Ni₂Pd (P-3m1), (10-10) face, thickness t = 4.6 Å
functional: GGA-PBE
magnetization M: 0.6 μ_B/atom

MgS₃SeZn₃ (R3m), Ga substitutional on Zn (next to 4 S), substitution level 1/12
functional: GGA-PBEsol
length of lattice vector a: 3.915 Å
cell parameter along the c axis: 38.17 Å
average bond length at the dopant site (4 nearest neighbors): 2.440 Å
volume change per atom: 1.363 %

NNb, (10-10) film, thickness t ≈ 8 Å
functional: GGA-PBE
length of lattice vector a: 2.983 Å
unit-cell edge length b: 5.570 Å
nearest-neighbor distance averaged over all atoms: 2.157 Å
distance between the outermost atomic planes: 6.457 Å

O₄SiSn (Cmmm), neutral antisite Sn on the Si sublattice, supercell of 24 atoms
functional: HSE03
calculated largest Eg near the Fermi energy: 3.942 eV
calculated gap between the highest occupied and lowest unoccupied levels: 3.942 eV

CuSe₄Zr₂ (I4₁/amd), neutral Zr-site vacancy, supercell of 28 atoms
functional: GGA-PBEsol
mean density of states in a window of roughly ±0.4 eV centred on EF: 0.212 states/eV per atom

HfZr2Ta3N6 (P-62m)
functional: PET-OMAD-S (machine-learned potential)
volume: 11 Å3/atom

Ba₂Si₆Sr (P-1), K substitutional on Ba, substitution level 1/8
functional: GGA-PBEsol
substitutional energy: 1.5 eV

hexagonal ReB2 (P63/mmc), Mo substituting for Re, 25% Mo
functional: r²SCAN
length of lattice vector a: 2.905 Å
cell parameter along the c axis: 7.557 Å
average bond length at the dopant site (8 nearest neighbors): 2.307 Å
volume change per atom: 0.985 %

RuNiGeSi (Pmn21), (010) surface, 11.0 Å film
functional: GGA-PBEsol
surface energy per unit area: 2.5 J m⁻²

Ga₂InN₆Sc₃ (P3m1)
functional: GGA-PBEsol
theoretical density: 4.885 g/cm³
nearest-neighbor distance averaged over all atoms: 2.021 Å
length of lattice vector a: 3.410 Å
cell parameter along the c axis: 15.98 Å
mean bond length at the In site for 4-fold coordination: 2.127 Å
mean bond length at the Ga site for 4-fold coordination: 2.015 Å

AlAsInSb (R3m), Se substitutional on As, substitution level 1/7
functional: PBE+D3
remark: doubtful
mean density of states in a window of roughly ±0.4 eV centred on EF: 0.137 states/eV per atom

GeHf₃N₈Sn₂ (Pm)
functional: r²SCAN
remark: doubtful: it includes the strain energy of another functional's geometry
formation energy referenced to the Pm phases of GeSn₅N₈ and GeHf₅N₈: 12.80 meV atom⁻¹

CaH₂O₂ (P-3m1), sheet, 3-layer
functional: SevenNet-0+D3(BJ) (machine-learned potential)
cleavage energy Ecl: 0.5 J m⁻²

SSeW, P substitutional on S in a sheet, substitution level 1/12
functional: GGA-PBE
remark: doubtful
ionization potential (IP): 5.6 eV

half-Heusler NiSnTi, La substitutional on Ti, substitution level 1/8
functional: GGA-PBEsol
length of lattice vector a: 5.961 Å
average bond length at the dopant site (4 nearest neighbors): 2.686 Å
volume change per atom: 4.803 %

HfSe₁₀Zr₄ (R-3m)
functional: r²SCAN+SOC
calculated band-gap energy: 0.0 eV